DFT results

When Si3Ge (space group P-4m2) in which V replaces 6.25% of the Ge atoms (7.5×10²⁰ cm⁻³) (ordered alloy supercell, periodic charge-neutral doping, pristine r2SCAN lattice constants, SOC not included) is calculated with HSE06 on r²SCAN geometries (remark: not checked against measurements), the mean energy of the fourth-lowest minority-spin V d level in the conduction band (above the valence band edge) is 3.02 eV, the bottom of the fourth-lowest minority-spin V d level in the conduction band (above the valence band edge) is 2.96 eV, the top of the fourth-lowest minority-spin V d level in the conduction band (above the valence band edge) is 3.09 eV, the filling of the fourth-lowest minority-spin V d level in the conduction band is 0.0 % and the share on V of the fourth-lowest minority-spin V d level in the conduction band is 31 %.